Calculated properties

Within harmonic transition-state theory on RPBE//rev-vdW-DF2, CHNH* dissociation into CH* and NH* on W(110) is found to have a log10 k_fwd (s⁻¹) at 200 °C of 7.8, a log10 k_fwd (s⁻¹) at 300 °C of 8.7, a log10 k_fwd (s⁻¹) at 400 °C of 9.4 and a log10(k_rev/s⁻¹) at 300 °C, per site at unit coverages of -3.9.
Zr(NEtMe)4 adsorbed on Si(100)-(2×1), with one F on each dimer atom (coverage 0.42 per nm², intact) was studied in r²SCAN+rVV10 (remark: partly dissociated, with a bond stretched by over 18%; at best metastable, as a reacted form is lower in r2SCAN+rVV10), where its Bader net charge on the adsorbed molecule or its fragments equals 0.16 e and its change in vacuum level on adsorption equals -0.98 eV.
Within HSE06 on r²SCAN geometries, an O atom (bonded to 2 Ga and 1 Zn at 1.84 to 1.91 Å) in amorphous InGaZnO₄ (a-InGaZnO₄) (melt-quench model no. 7, without defects) (remark: such values missed their lab check; a learned potential made the glass) is found to have a ¹⁷O quadrupolar coupling constant C_Q of 4.57 MHz.
Within DD-PBE0, F occupying the oxygen site in amorphous 4:1:1 In-Ga-Zn oxide (in place of an O atom that was bonded to Ga at 1.85 and 1.87 Å and In at 2.13 Å, Fermi level at the bottom of the conduction band, with 1/2 F₂ and 1/2 O₂ as references) (remark: a learned potential made the glass; not checked against measurements; one site in one model; includes a lasting rearrangement of the glass) is found to have an E_form, charge state -1 of 2.28 eV.
One impact of a neutral 42 eV Ar atom on C(0001) (graphite) (incident along the normal, aimed at a point 0.1 Å from the highest C atom, on a line that passes 0.10 Å from C at the top and 1.36 Å from C at the top, slab at 0 K, depths below the host's highest atom, negative above it) was studied in r²SCAN molecular dynamics (remark: one trajectory, not a mean), where its distance of the incident particle from the nearest target atom 0.9 fs into the simulation equals 3.42 Å, its distance of the incident particle from the nearest target atom 5.5 fs into the simulation equals 2.77 Å, its distance of the incident particle from the nearest target atom 10.1 fs into the simulation equals 2.14 Å, its distance of the incident particle from the nearest target atom 15 fs into the simulation equals 1.57 Å, its distance of the incident particle from the nearest target atom 19.8 fs into the simulation equals 1.31 Å and its distance of the incident particle from the nearest target atom 22.3 fs into the simulation equals 1.40 Å.
a short-circuited V(110)/Hf₀.₅Zr₀.₅O₂(001)/V(110) capacitor with a polar Pca2_1 film (8 cation planes thick, ordered alloy, bcc V strained to fit the film, abrupt single-domain model, polarization counted from cubic fluorite, planes counted from the interface that the polarization points away from) was studied in r²SCAN+rVV10 (remark: not checked against measurements), where its cation–anion polar displacement along the film normal in cation plane 2 equals 0.26 Å, its cation–anion polar displacement along the film normal in cation plane 3 equals 0.27 Å, its cation–anion polar displacement along the film normal in cation plane 4 equals 0.27 Å, its cation–anion polar displacement along the film normal in cation plane 5 equals 0.27 Å, its cation–anion polar displacement along the film normal in cation plane 6 equals 0.27 Å and its cation–anion polar displacement along the film normal in cation plane 7 equals 0.27 Å.
Within rev-vdW-DF2, direct dissociation of CH* to adsorbed C and adsorbed H over Mo(111) (remark: this method missed its lab check) is found to have an E_TS − E_IS, with the adsorbed reactant as initial state of 0.78 eV.
Si in place of one Ni atom in the top plane of the ferromagnetic Ni(111) surface was studied in rev-vdW-DF2 (remark: this method missed its lab check on pure metals), where its substitution energy of Si for Ni relative to solid Si and ferromagnetic bulk Ni equals -1.87 eV and its energy of the impurity at this site relative to the same kind of site 4.0 Å deep (negative means more stable here) equals -0.31 eV.